Compound; Space group; Method; Average volume per atom [Å³ per atom]
ordered Na0.75Li0.25S; C222; DFT-r2SCAN; 26.5
ordered Zr0.5Ti0.5N; P-3m1; PET-MAD-S 1.6 (machine-learned potential); 10.8
Cd4HgSeTe4; I-4; DFT-PBEsol; 33.0
PbGe3STe2Se; Cm; WC; 24.9